- CdAl2O4 (P21/m), -1% biaxial strain in the (001) plane: PBEsol m_h* (harmonic average over directions) 0.907 m_0, energy relative to the unstrained structure 4.782 meV per atom, average in-plane stress (σ_xx + σ_yy)/2 (tensile > 0) -3.817 GPa